| Compound | Space group | System | experiment | Functional | Remark | Result |
|---|---|---|---|---|---|---|
| HfZrW3Ti3Si8 | Pmm2, no. 25 | - | - | DFT (PBE) | doubtful: the cell and its end members may not have kept one structure | energy of mixing from Zr2W3Ti3Si8 and Hf2W3Ti3Si8 in the Pmm2 structure -0.852 meV/atom |
| InGaSSe | R3m, no. 160 | ultrathin sheet, 2 layers | - | PBE0@PBE | doubtful | ionization potential 6.7 eV |
| mercuric telluride (HgTe) | P3221, no. 154 | (10-10) slab, 17.8 Å film | HgTe (F-43m): electron affinity 5.5 eV | DFT (PBE) | - | electron affinity 4.2 eV |
| Ru4Ge3Si | R3, no. 146 | V(Si)^{0} defect, 32-atom cell | - | DFT-LDA | - | calculated gap between filled and empty levels 0.000 eV |
| TaWMo2Si8 | Pmmm, no. 47 | - | - | optB88-vdW | - | energy of formation -0.2 eV per atom |
| PbCdTe2 | R-3m, no. 166 | Pb(i)^{0} defect, 28-atom cell, from the pure elements | - | DFT-LDA | doubtful: it includes the strain energy of another functional's geometry | defect formation energy 0.3 eV |
| table salt (NaCl) | - | (001) thin film, about 14 Å thick, with Ag for the outermost Na | - | DFT (PBEsol) | - | ionization potential 5.8 eV |
| CdSbSe3 | C2/m, no. 12 | ultrathin sheet, 1 layer | - | PBE0@PBE | - | calculated smallest direct gap 2.298 eV |
| ScGaAlInO6 | R3, no. 146 | - | - | B3LYP | - | calculated band gap 5.5 eV |
| CuPt-ordered GaAlAs2 | - | (11-20) slab, 10.0 Å film | - | PW91 | - | calculated smallest direct gap 1.165 eV |
| CuAu-I ordered InGaAs2 | - | V(Ga)^{0} defect, 32-atom cell | - | DFT (PBE) | - | calculated gap between filled and empty levels 0.000 eV |
| calcium tungsten oxide (CaWO4) | I41/a, no. 88 | (001) slab, 11.5 Å film | - | DFT (PBE) | - | ionization potential 7.6 eV |